## the reaction MoO2Br2* + H* → MoO2Br* + HBr* on Si-terminated Mo5Si3(110)
harmonic transition-state theory on optB88-vdW//rev-vdW-DF2 results
remark: the same calculation in rev-vdW-DF2 missed its lab check on barriers; a much lower path may exist
log₁₀(k1/s⁻¹), forward step, per site with θ = 1 for each adsorbed reactant, T = 200 °C: -6.2
log₁₀(k1/s⁻¹), forward step, per site with θ = 1 for each adsorbed reactant, T = 300 °C: -2.5
log₁₀(k1/s⁻¹), forward step, per site with θ = 1 for each adsorbed reactant, T = 400 °C: 0.1
log10(k_rev/s⁻¹) at 300 °C, per site at unit coverages: 6.1

## non-crystalline In-Ga oxide of metal composition In:Ga = 2:1, Ga atom (bonded to 4 O; 3.24 Å from the defect) at interstitial H (charge +1; as a hydroxyl; nearest metals In at 2.3 Å, In at 2.6 Å, In at 2.7 Å, In at 2.7 Å and Ga at 3.0 Å)
r2SCAN results
remark: such values missed their lab check; a learned potential made the glass; the sign means little, as η is near 1
nuclear quadrupole coupling constant C_Q of ⁷¹Ga: 14.9 MHz
ηQ: 0.91

## diffusion of the W vacancy along the coincidence interface of tetragonal WSi2(110) with N-terminated TiN(111), matched at 4:9 surface cells, rotated by 0.2°, TiN strained by 1.2% and 0.4%
r2SCAN results
remark: this method missed its lab check; an idealized interface
migration energy along [-111]: 2.43 eV
lowest-direction migration energy relative to bulk: -3.97 eV
migration barrier in the easiest direction minus the bulk's, plus the segregation energy: -6.78 eV

## the aqueous cleavage of the Si-O bond of SiF3-OTi(OH)3 (a cluster model of a silicate of Ti) by F⁻, 3 further explicit waters, etchant at 1 mol/L, associative path
ωB97M-V/C-PCM//B3LYP-D4 results
remark: this method missed its lab check; includes the metal's uptake of water; the metal may hold too few waters; forms with a further bridge, which can be much lower, were left out
G(INT3, adduct) − G(separated reactants) at 25 °C: -26.2 kJ mol⁻¹
Gibbs free energy change at 25 °C on going from the separated reactants to transition state 4 (breaking of the Si-O bond): 18.6 kJ mol⁻¹
Gibbs free energy change from the separated reactants to the product complex at 25 °C: -14.2 kJ mol⁻¹

## gallium antimonide, antimony–gallium divacancy (V_{Sb}–V_{Ga}), lowest-energy configuration for each charge state
r2SCAN results
remark: not checked against measurements
ε(0/2−) − Ev: 0.19 eV
rate of change with pressure of ET − EV for the (0/-2) level: -113 meV/GPa
pressure coefficient of the depth of the (0/-2) charge transition level below the conduction band edge: 254 meV/GPa

## aluminum nitride, Hg on the Al site, charge 0, spin 1/2, about C3v symmetry, nucleus: Al with 4 N at 1.89 to 1.90 Å, 2.78 Å from the atom with the most spin
HSE06 results
e²qQ/h of ²⁷Al: 1.52 MHz
quadrupolar asymmetry parameter ηQ: 0.00
N↑ − N↓ in the atom's Voronoi cell: -0.002 electrons
p-projected spin magnetization within the atom's PAW sphere: -0.002 electrons

## HfN in Fm-3m, free-standing 1.8 nm thick (100) film, 8 atomic layers
PBEsol + non-self-consistent spin-orbit coupling on rescaled r²SCAN geometries results
g(EF), electronic density of states per atom at the Fermi level: 0.292 states/(eV atom)

## non-crystalline In-Ga oxide of metal composition In:Ga = 1:5, O atom (bonded to 3 Ga; 2.89 Å from the defect) at an O vacancy (charge 0; the missing O was bonded to 1 In and 2 Ga; nearest metals Ga at 1.3 Å, Ga at 1.8 Å, In at 2.4 Å, Ga at 3.3 Å and Ga at 3.6 Å)
LAK on r²SCAN geometries results
remark: such values missed their lab check; a learned potential made the glass
¹⁷O quadrupolar coupling constant C_Q: 4.24 MHz

## bare wurtzite ZnO(10-10), ordered monolayer of the amine C18H39N (R-NH2 → RNH2*, R = octadecyl), 3.98 molecules per nm², 2 per cell
r²SCAN+rVV10 on rev-vdW-DF2 geometries results
remark: not checked against measurements
average reaction energy per adsorbate (uncoated surface and gas as reference, negative = favourable): -2.97 eV

## TiC in Fm-3m, Cd migration by the vacancy mechanism, on C's site, paired with a vacancy of C
r2SCAN results
remark: not checked against measurements
solute–vacancy binding energy (positive = attractive): 0.13 eV

## Ge-Ge bond oxidation by aqueous H2SO5 in wet etching of germanium (modeled as a GeH(GeH3)(OH)-GeH3 cluster), 3 extra explicit H2O, preassociated etchant at 1 mol/L, multistep oxidation
ωB97M-V/SMD//B3LYP-D4 results
remark: this method missed its lab check; B3LYP-D4 and ωB97M-V disagree, so the saddle may be misplaced; probably too high, as this functional overestimates saddles with a long O-O bond; ωB97M-V's barriers for Ge and SiGe are far above those from measured etch rates
gas-phase ΔEel part of the activation Gibbs energy at 25 °C: 73.9 kJ mol⁻¹
continuum solvation term of the activation Gibbs energy ΔG‡ at 25 °C: -18.5 kJ mol⁻¹
ΔZPE term of the free-energy barrier ΔG‡ at 25 °C: -1.8 kJ mol⁻¹
finite-temperature enthalpy correction to the Gibbs free energy barrier (without ZPVE) at 25 °C: 4.9 kJ mol⁻¹
-TΔS term in the Gibbs free energy barrier at 25 °C: 45.5 kJ mol⁻¹

## non-crystalline In-Zn oxide of metal composition In:Zn = 1:2, Zn atom (neighbours O at 1.95, 1.98 and 1.99 Å; H at 1.67 Å; nearest metal Zn at 3.00 Å; 1.67 Å from the defect) at an O vacancy holding one H (charge +1; as H on metal; the missing O was bonded to 1 In and 3 Zn; nearest metals Zn at 1.9 Å, Zn at 2.0 Å, In at 2.3 Å, Zn at 2.6 Å and Zn at 3.4 Å)
r2SCAN results
remark: not checked against measurements; a learned potential made the glass; without the cell's charged background, about 0.2 eV higher per unit of positive charge; with the core hole its sign may differ
initial-state Zn 1s core-level binding energy shift relative to the Zn average in the defect-free film: 0.58 eV
ΔEB(Zn 1s, initial state) with respect to the same site in the defect-free cell: 0.72 eV

## orthorhombic hafnium oxide in Pca21, #29, Ta–N defect pair (Ta_{Hf}–N_{O}), lowest-energy configuration for each charge state
r2SCAN results
remark: not checked against measurements
trace of the relaxation volume tensor for q = -1, EF at the VBM: 1.8 Å3
V_rel (q = -1, EF = CBM): 0.0 Å3

## silica, O primary knock-on atom (PKA), α-quartz lattice, CN = 2 (Si), N_atoms = 180, T = 0 K, angle of recoil to [10-10] ≈ 3°, to an outward bond vector = 28°, impact parameter b = 0.8 Å for Si at 1.4 Å along the recoil direction, E_PKA = 35.7 eV, single run
r²SCAN molecular dynamics results
E_kin of the PKA at 27.77 fs: 3.07 eV
E_kin of the PKA at 41.25 fs: 0.74 eV
E_kin of the PKA at 63.06 fs: 0.71 eV
E_kin of the PKA at 94.01 fs: 0.62 eV
E_kin of the PKA at 140.12 fs: 0.74 eV
E_kin of the PKA at 208.23 fs: 0.04 eV

## reaction of the SiCN model cluster Si(CH3)2(NH2)-NHSiH3 with OH⁻ and N(CH3)4⁺ in water that breaks the Si–N bond, extra explicit H2O: 3, etchant: 1 mol/L, preassociated, mechanism: associative
ωB97M-V/SMD//B3LYP-D4 results
remark: this method missed its lab check; ωB97M-V's Si-N barriers are far below those from measured etch rates
largest free energy barrier at 25 °C measured from the reactants or any preceding minimum: 79.5 kJ mol⁻¹
log₁₀(k_TST/s⁻¹) per bond (25 °C, [preassociated etchant] = 1 M): -1.1

## COOH adsorbed on Mo(110) with a precoverage of 10.7 CO nm⁻², in-plane cell area 1.12 nm²
RPBE//rev-vdW-DF2 results
remark: the same calculation in rev-vdW-DF2 missed its lab check on clean surfaces
formation energy w.r.t. H2O(g) + CH4(g) + H2(g): 3.25 eV
adsorption energy difference from the bare surface (positive if weaker): 1.71 eV

## rutile titanium dioxide in P42/mnm, #136, Cr on the Ti site, total magnetic moment 0 μB for q = +2 and 1 μB for q = +1
r2SCAN results
remark: a lower electronic state was found; depends on the cell's size; such values missed their lab check
emission linewidth at 0 K for electron capture by the +2 charge state: 0.48 eV

## amorphous InGaZnO4 (cooled at 3 K/ps), In atom (with a share of the trapped electrons; neighbours O at 2.26, 2.32, 2.33 and 2.51 Å; nearest metal Zn at 2.93 Å; 1.63 Å from the defect) at an O vacancy (charge 0; the missing O was bonded to 1 In, 1 Ga and 1 Zn; nearest metals Zn at 1.5 Å, In at 1.6 Å, Ga at 2.6 Å, Ga at 3.3 Å and In at 3.7 Å)
LAK ΔSCF on r²SCAN geometries results
remark: not checked against measurements; a learned potential made the glass
In 3d XPS binding energy shift vs. the mean over In atoms in the defect-free film: -0.23 eV

## non-crystalline Ga-Zn oxide of metal composition Ga:Zn = 5:1, O atom (bonded to 3 Ga at 1.83 to 2.05 Å), quenched sample no. 6, free of defects
r2SCAN results
remark: such values missed their lab check; a learned potential made the glass
¹⁷O quadrupolar coupling constant C_Q: 5.82 MHz
ηQ: 0.61

## product adduct in the gas-phase ligand-exchange reaction of Nb(CH3)3Cl2 with Zn(C2H5)2 to give Nb(C2H5)(CH3)2Cl2 and Zn(C2H5)(CH3), singlet state
ωB97X-D3(BJ) results
entropy relative to the separated reactants at 298 K and 1 bar: -163.4 J/(mol K)
Hirshfeld group charge Q of the atoms originating from the first reactant: -0.12 e

## adsorbate-free Cu(111), N atom (in NH2; bonded to 2 H, and to 2 Cu of the surface) of the adsorbed product of the step NH3 → NH2* + H* (NH3 dissociates at a bond to H), coverage 1.14 × 10¹⁴ cm⁻²
r²SCAN on r²SCAN+rVV10 geometries results
remark: the product may have lower forms
ground-state partial charge on N from Bader analysis: -1.25 e
Bader charge of N with the core hole (hole charge included): -1.23 e
gain in QTAIM electron population of the adsorbate due to the core hole (exaggerates the charge transfer): 0.55

## amorphous In-Zn oxide (In:Zn = 1:3), O atom (bonded to 1 In and 3 Zn; 3.68 Å from the defect) at an O vacancy (charge +2; the missing O was bonded to 1 In and 3 Zn; nearest metals Zn at 2.1 Å, Zn at 2.1 Å, In at 2.5 Å, Zn at 2.8 Å and In at 3.3 Å)
HSE06 on r²SCAN geometries results
remark: such values missed their lab check; a learned potential made the glass
¹⁷O quadrupolar coupling constant C_Q: -2.67 MHz

## aqueous reaction S(O)2(OH)(OOH) + H16Si10 (SMILES [SiH2]1[SiH]2[SiH2][SiH]3[SiH2][SiH]1[SiH2][SiH]([SiH2]2)[SiH2]3) → H16OSi10 (SMILES O1[SiH2][SiH]2[SiH2][SiH]3[SiH2][SiH]1[SiH2][SiH]([SiH2]2)[SiH2]3) + H2SO4, undissociated species, c = 1 mol/L, pure H2O as implicit solvent only
ωB97M-V/C-PCM//B3LYP-D4 results
remark: checked against only a few measurements
ΔrG(25 °C): -486.8 kJ mol⁻¹

## baddeleyite (zirconia), Nb–C defect pair (Nb_{Zr}–C_{O}), charge -2, spin 1/2, on the O site with 4 Zr at a mean 2.21 Å, about C1 symmetry, nucleus: Nb with 1 C at 2.02 Å and 6 O at 2.10 to 2.33 Å, part of the defect and with the most spin
DD-PBE0 on HSE06 geometries results
remark: transition-metal guests' couplings missed their lab check; much of the isotropic part may be the PAW potential's error; the PAW potential put a test molecule's isotropic part far off; the orbital term is left out, and may be large
isotropic hyperfine parameter a(⁹³Nb): -263 MHz

## reaction Ru(MeCp)2* → Ru(MeCp)* + (MeCp)* on Ru(0001) precovered with 10.1 H per nm², in-plane cell area 1.59 nm²
r²SCAN+rVV10//rev-vdW-DF2 results
remark: the same calculation in rev-vdW-DF2 missed its lab check on clean surfaces' barriers; the search may have missed a lower arrangement of the layer; the clean surface was searched harder than the layer; DFT didn't follow the whole path; the clean surface's value is doubtful
ΔΔE_TS (covered − clean, each vs. gas phase): 0.42 eV

## oxidation of the Zn–Te bond in the ZnTe cluster model Zn(OH)(H2O)2-TeH by H2O2 in aqueous solution, reactants plus 3 explicit H2O, etchant conc. 1 M, multistep oxidative route
ωB97M-V/SMD//B3LYP-D4 results
remark: this method missed its lab check; probably too high, as this functional overestimates saddles with a long O-O bond; includes the metal's uptake of water; the metal may hold too few waters
relative electronic energy of TS2 (Te-O forming, Zn-Te breaking, O-O breaking, H transfer) vs. separated reactants: 24.8 kJ mol⁻¹

## Ti(CH3)Cl3 adsorbed on silicon-terminated C54-TiSi2(111) after deposition of 8.8 at./nm² of silicon, in-plane cell area 1.36 nm²
RPBE//rev-vdW-DF2 results
remark: the same calculation in rev-vdW-DF2 missed its lab check on clean surfaces
Ead (negative = bound): 0.57 eV

## GaAs(111)B-2×2 free of foreign adsorbates, reaction Zn(C2H5)2(g) → ZnC2H5* + C2H5* (dissociative adsorption) at two atoms of one trimer (bare As and bare As), A = 1.66 nm² per surface cell
HSE06-D3(BJ)//r²SCAN+rVV10 results
remark: not checked against measurements
energy of adsorption before reaction, with negative values for bound states: -0.70 eV
E(product) − E(separated reactants): -1.56 eV

## unsupported 6-cation-layer (100) slab cleaved from ferroelectric o-HfO2 (Pca21), Mg-doped in the outermost cation plane, 1 Hf replaced and 1 O removed per 1×2 cell of 51 Å², no adsorbates, polar axis c
LDA on r²SCAN+rVV10 geometries results
remark: not checked against measurements; the doped film is only metastable
Mg incorporation energy from rock salt MgO with monoclinic HfO2 formed: 0.040 eV per Mg
ΔE_vac(doped) − ΔE_vac(undoped) with ΔE_vac taken as dopant-side face minus far face: -0.03 eV

## O vacancy close to the Si(001)/Al2O3 interface, 2.3 Å into the amorphous Al2O3 from interface 2, the lower (001) face of Si against Al2O3, at a site bonded to 3 Al, Fermi level at the VBM of Si, against O2 molecules
r2SCAN results
remark: one site in one model; includes a wider rearrangement of the stack; not checked against measurements
defect formation energy E_f for q = +1: 5.58 eV

## regular Si-Si bond with added OH near the interface of SiO2 on Si(001) (model 2), 1.9 Å deep in Si, measured from interface 1
HISS results
remark: one site in one model; a lower structure may be missing; not checked against measurements
BE relative to a free OH radical (positive = bound), charge state +1 initial and final: 5.99 eV
energy released on binding a free OH radical, EF at the VBM of Si: 4.66 eV
binding energy relative to an isolated OH radical (positive if bound), EF at the middle of the Si gap: 3.96 eV
Eb relative to an isolated OH radical (positive if bound), EF at the conduction-band minimum of Si: 3.26 eV

## amorphous phase of In-Ga-Zn-O with 1:4:1 cation stoichiometry, Zn atom (neighbours O at 1.88, 2.03, 2.03 and 2.15 Å; nearest metal Ga at 2.82 Å; 2.36 Å from the defect) at an O vacancy (charge +2; the missing O was bonded to 1 Ga and 2 Zn; nearest metals Ga at 2.2 Å, Zn at 2.4 Å, Zn at 2.6 Å, Ga at 3.2 Å and Ga at 3.5 Å)
r2SCAN results
remark: such values missed their lab check; a learned potential made the glass; includes a lasting rearrangement of the glass
⁶⁷Zn NMR quadrupolar coupling parameter C_Q: 50.4 MHz
ηQ: 0.39